Crystal & Space group & Case & Theory & Remark & Result \\
\hline
Sn2GeTeSe3 & Cm & - & HSE06 hybrid DFT & - & formation enthalpy -0.22 eV/atom \\
triclinic Y$_{2}$C$_{2}$Se & P$\bar{1}$ & C-site B (site 2 of 2), 1-in-12 replacement & GGA-PBEsol & - & mean density of states in a window of roughly ±0.4 eV centred on E$_{F}$ 0.287 states/eV per atom \\
orthorhombic RaSrCdSb$_{2}$ & Cmc2$_{1}$ & (0 1 0) surface plane, 9.4 Å thick film & SCAN+rVV10 & - & IP 2.53 eV \\
Tl2CdGeS4 & I-42m & (001) surface, 13.0 Å film & DFT-LDA & doubtful: it includes the strain energy of another functional's geometry & γ$_{surf}$ 0.99 J/m2 \\
tetragonal Zr$_{4}$PtCu & I422 & (1 0 0) surface plane, 10.0 Å thick film & GGA-PBEsol & - & γ$_{surf}$ 1.99 J/m2 \\
tetragonal Ti$_{2}$Co$_{3}$Al$_{3}$ & P4mm & Al-site Pb (12-fold site), 1-in-12 replacement & HSE06 hybrid DFT & - & substitution energy 1.77 eV \\
Zr4InGeN2 & P-6m2 & (11-20) surface, 4.9 Å film & MACE-MPA-0 (machine-learned potential) & - & γ$_{surf}$ 1.56 J/m2 \\
C15 YbCo$_{2}$ & - & Co-site Al, 1-in-16 replacement & GGA-PBEsol & doubtful & mean density of states in a window of roughly ±0.4 eV centred on E$_{F}$ 2.784 states/eV per atom; net μ$_{spin}$ per cell 18.35 Bohr magnetons \\